DFT results

According to PBE0-D3(BJ), the gas-phase reaction SnCl4(PMe3) → SnCl4 + PMe3 has a reactant Sn-P distance to the leaving group of 2.616 Å, a total Wiberg-Mayer bond order to the leaving ligand of 0.57, a relaxed bond force constant k_relaxed for the bond that dissociates of 95 N/m, a total Bader charge of the departing ligand in the reactant complex of 0.35 e and an unrelaxed electronic dissociation energy of 192 kJ/mol.